Calculated properties

Si$_{28}$B$_{6}$P$_{4}$O$_{75}$ glass (a borophosphosilicate with Si, B and P in the atomic proportions 14:3:2), reaction B-O + H2S → B-SH + H-O of one molecule with one B-O bond, at a single typical bond 1.38 Å long, where the attacked boron has 3 B–O bonds and the leaving oxygen has 1 O–B and 1 O–P bonds 142° apart by PBE0-D3(BJ) on r2SCAN+rVV10 geometries (remark: the glass is a bond-switching model) → calculated band gap at Γ of the host cell before the molecule is added 7.81 eV, calculated Γ-point band gap of the supercell in the pre-reaction complex 6.42 eV, calculated Γ-point band gap of the cell at the transition state 7.40 eV, calculated Γ-point band gap of the product supercell 6.87 eV
amorphous MgSiO3, reaction Mg-O + HCl → Mg-Cl + H-O of one molecule with one Mg-O bond, at one 3.71 Å bond picked for a low transition state, with the attacked Mg bonded to 5 O, and the leaving O to 2 Si and 1 Mg at angles of 66°, 116° and 143° to the bond by r2SCAN+rVV10 (remark: a learned potential made the glass) → calculated band gap at Γ of the host cell before the molecule is added 4.16 eV